clean hexagonal La2O3(0001) after uptake of 1.7 HCl/nm², 1.20 nm² slab cell by r2SCAN+rVV10 (remark: from a provisional projection) -> mean ICOHP of the intact back bonds to La before the modification (surface O bonded to 1 H of the added atoms) -4.56 eV, mean ICOHP of the intact back bonds to La after the modification (surface O bonded to 1 H of the added atoms) -2.59 eV